CuCd [Pnma]; HSE (remark: without LO-TO splitting); highest Γ-point phonon frequency: 171 1/cm
monoclinic GaInTe2S [Cm]; HSE06+D3(BJ); mh* (harmonic average over directions): 0.357 m_0; G_VRH: 17.93 GPa; Hill Young's modulus EH: 46.24 GPa; Γ-point frequency of the computational cell's topmost phonon branch: 335.6 1/cm; ΔE_mix vs. Cmc21 InGaTe3 and Cmc21 InGaS3: 59.85 meV atom⁻¹; Poisson's ratio (Hill): 0.289
NbAu3 [P4/nmm]; r²SCAN; lowest Γ-point phonon frequency excluding acoustic modes (imaginary reported as negative): -44.44 1/cm
orthorhombic Pt4CrV [Pmmm], -3% uniaxial strain along [010]; r²SCAN (remark: doubtful); largest Pt–ligand distance in the first coordination shell: 2.929 Å; average Poisson strain: 1.292 %
CaAl2O4 [P21/m], +1.6% biaxial strain in the (001) plane, other dimensions held; rigid-ion Morse (force field); lowest Γ-point phonon frequency excluding acoustic modes (imaginary reported as negative): 153.4 1/cm
monoclinic Al3GaPAs3 [Pm]; HSE; calculated minimum direct band gap: 2.116 eV
trigonal Ge5Sn [P-3m1]; PET-OMAD-S (machine-learned potential) (remark: metallic, and in good metals electrons carry most of the heat; the lattice part leaves out scattering by electrons, so may be too high); orientation-averaged phonon thermal conductivity at 300 K: 12.86 W/m-K; 300 K lattice thermal conductivity (LTC) transverse to the c axis: 14.35 W/m-K; c-axis component of the lattice thermal conductivity tensor at 300 K: 9.892 W/m-K; lattice thermal conductivity (κxx + κyy + κzz)/3 at 300 K with one isotope per element: 13.69 W/m-K
tetragonal V2LaBaO5 [P4/mmm]; vdW-DF2; density of states within about 0.2 eV of the Fermi energy: 0.771 states/eV per atom; DOS spin polarization near EF: 75.86 %; highest spin moment of any atom: 1.769 μ_B